Formula  Space group  Method  Mean separation ⟨d⟩ between nitrogen and its 4 closest neighbors [Å]  Mean separation ⟨d⟩ between phosphorus and its 4 closest neighbors [Å]
BeAlSiPN2  Cc  DFT (r2SCAN)  1.860  2.163
In4PN2Sb  Pm  DFT (r2SCAN)  2.220  2.566